First-principles data

According to r²SCAN+U, Ba<sub>7</sub>SrCr<sub>8</sub>F<sub>40</sub> [P1] has an enthalpy of formation of -3.61 eV/atom. According to r2SCAN, Fe<sub>6</sub>AlGe [P4/mmm] has a surface energy weighted by Wulff facet area fractions of 2.02 J m-2, a relative area of the most exposed facet family in the Wulff construction of 47 %, a flatness of the equilibrium crystal shape of 1.04, a sphericity of the Wulff shape of 0.95 and a formation energy at a particle size of 5 nm of 0.093 eV/atom.